Computed values

HSE06 gives a (0001)-oriented surface of Zn₆CuHf₂ in P-3m1 (11.1 Å thick film) a D(E) averaged from about 0.2 eV below to about 0.2 eV above EF of 0.654 states/eV per atom.
r2SCAN+rVV10 predicts that Sb substituting for S (site 1 of 2) in Ag2Al2S3Se in C2 (1 in 12) has a total spin magnetic moment of the cell of 1 μ_B and a highest spin moment of any atom of 0.257 μ_B.
rVV10 gives Bi₂MgTe₄ in R-3m a reciprocal of the direction-averaged inverse hole effective mass of 0.198 m₀, a GH of 18.57 GPa, an E_VRH of 47.39 GPa, an elastic stiffness constant C11 of 65.60 GPa and an elastic stiffness constant C12 of 23.99 GPa.
PBEsol gives a (001)-oriented surface of YPo in Fm-3m (15.6 Å thick film) a D(E) averaged from about 0.2 eV below to about 0.2 eV above EF of 0.425 states/eV per atom.